CdHgTe2 (space group Cm), Cm order with 56% unlike pairs; GGA-PBEsol; energy of formation: -0.3 eV/atom
LuS2 (space group P4/nmm); PET-OMat-S (machine-learned potential); energy of formation: -1.6 eV/atom
TaGaS2Se2 (space group Pm); r2SCAN+D3(BJ); energy of formation: -0.8 eV/atom
MoWSe6 (space group P4/mmm); GGA-PBEsol; energy of formation: 0.2 eV/atom